First-principles data

We ran binary-encounter-Bethe (BEB) theory on G0W0 levels//ωB97X-D3(BJ) on gaseous TaF5(NMe3) (name: pentafluoro(trimethylamine)tantalum) (remark: not checked against measurements) and found that its 100 eV total electron ionisation (EI) cross-section is 19.9 Å², its 200 eV total electron ionisation (EI) cross-section is 17.4 Å², its 500 eV total electron ionisation (EI) cross-section is 11.0 Å² and its 1000 eV total electron ionisation (EI) cross-section is 6.90 Å².

When gaseous (CH2SiH2)3 (name: 1,3,5-trisilacyclohexane) is calculated with binary-encounter-Bethe (BEB) theory on G0W0 levels//ωB97X-D3(BJ) (remark: not checked against measurements), the 100 eV total electron ionisation (EI) cross-section is 19.7 Å², the 200 eV total electron ionisation (EI) cross-section is 14.9 Å², the 500 eV total electron ionisation (EI) cross-section is 8.35 Å² and the 1000 eV total electron ionisation (EI) cross-section is 4.97 Å².

We ran binary-encounter-Bethe (BEB) theory on G0W0 levels//ωB97X-D3(BJ) on gaseous Me2O (name: dimethyl ether) (remark: not checked against measurements) and found that its 100 eV total electron ionisation (EI) cross-section is 7.74 Å², its 200 eV total electron ionisation (EI) cross-section is 6.32 Å², its 500 eV total electron ionisation (EI) cross-section is 3.78 Å² and its 1000 eV total electron ionisation (EI) cross-section is 2.31 Å².

We ran binary-encounter-Bethe (BEB) theory on G0W0 levels//ωB97X-D3(BJ) on gaseous AlH2(SH) (name: dihydrido(sulfanyl)aluminium) (remark: not checked against measurements) and found that its 100 eV total electron ionisation (EI) cross-section is 7.57 Å², its 200 eV total electron ionisation (EI) cross-section is 5.52 Å², its 500 eV total electron ionisation (EI) cross-section is 3.03 Å² and its 1000 eV total electron ionisation (EI) cross-section is 1.78 Å².

We ran binary-encounter-Bethe (BEB) theory on G0W0 levels//ωB97X-D3(BJ) on gaseous SiF3(OtBu) (name: (tert-butoxy)trifluorosilane) (remark: not checked against measurements) and found that its 100 eV total electron ionisation (EI) cross-section is 17.6 Å², its 200 eV total electron ionisation (EI) cross-section is 14.9 Å², its 500 eV total electron ionisation (EI) cross-section is 9.25 Å² and its 1000 eV total electron ionisation (EI) cross-section is 5.74 Å².

When gaseous PtCl(CO) (name: carbonylchloroplatinum) is calculated with binary-encounter-Bethe (BEB) theory on G0W0 levels//ωB97X-D3(BJ) (remark: not checked against measurements), the 100 eV total electron ionisation (EI) cross-section is 12.6 Å², the 200 eV total electron ionisation (EI) cross-section is 10.2 Å², the 500 eV total electron ionisation (EI) cross-section is 6.14 Å² and the 1000 eV total electron ionisation (EI) cross-section is 3.75 Å².

We ran binary-encounter-Bethe (BEB) theory on G0W0 levels//ωB97X-D3(BJ) on gaseous GeCl4(py) (name: tetrachloro(pyridine)germanium) (remark: not checked against measurements) and found that its 100 eV total electron ionisation (EI) cross-section is 28.8 Å², its 200 eV total electron ionisation (EI) cross-section is 22.4 Å², its 500 eV total electron ionisation (EI) cross-section is 12.9 Å² and its 1000 eV total electron ionisation (EI) cross-section is 7.75 Å².

When gaseous TaCl5(py) (name: pentachloro(pyridine)tantalum) is calculated with binary-encounter-Bethe (BEB) theory on G0W0 levels//ωB97X-D3(BJ) (remark: not checked against measurements), the 100 eV total electron ionisation (EI) cross-section is 33.7 Å², the 200 eV total electron ionisation (EI) cross-section is 26.2 Å², the 500 eV total electron ionisation (EI) cross-section is 15.2 Å² and the 1000 eV total electron ionisation (EI) cross-section is 9.13 Å².

When gaseous NbF5(NHMe2) (name: (dimethylamine)pentafluoroniobium) is calculated with binary-encounter-Bethe (BEB) theory on Hartree-Fock orbitals with an ωB97M-V threshold (remark: not checked against measurements), the 100 eV total electron ionisation (EI) cross-section is 14.6 Å², the 200 eV total electron ionisation (EI) cross-section is 13.1 Å², the 500 eV total electron ionisation (EI) cross-section is 8.50 Å² and the 1000 eV total electron ionisation (EI) cross-section is 5.37 Å².

We ran binary-encounter-Bethe (BEB) theory on G0W0 levels//ωB97X-D3(BJ) on gaseous InF2 (name: indium difluoride) (remark: not checked against measurements) and found that its 100 eV total electron ionisation (EI) cross-section is 6.66 Å², its 200 eV total electron ionisation (EI) cross-section is 6.08 Å², its 500 eV total electron ionisation (EI) cross-section is 4.05 Å² and its 1000 eV total electron ionisation (EI) cross-section is 2.59 Å².

When gaseous SiOClBr (name: bromochlorooxosilicon) is calculated with binary-encounter-Bethe (BEB) theory on G0W0 levels//ωB97X-D3(BJ) (remark: not checked against measurements), the 100 eV total electron ionisation (EI) cross-section is 10.9 Å², the 200 eV total electron ionisation (EI) cross-section is 8.54 Å², the 500 eV total electron ionisation (EI) cross-section is 4.95 Å² and the 1000 eV total electron ionisation (EI) cross-section is 2.98 Å².